According to LAK on r²SCAN geometries, an O atom (bonded to 2 In and 1 Zn; to 3 In and 1 Zn without the defect; 3.27 Å from the defect) at interstitial H (charge -1; as a hydroxyl; nearest metals In at 2.6 Å, Ga at 2.6 Å, Ga at 3.1 Å, In at 3.3 Å and Ga at 3.4 Å) in amorphous InGaZnO4 of low density (5.53 g/cm³) (remark: such values missed their lab check; a learned potential made the glass; metals trap two of the electrons, and in HSE06 such forms are almost never as stable as charge +1) has a ¹⁷O C_Q of 5.53 MHz.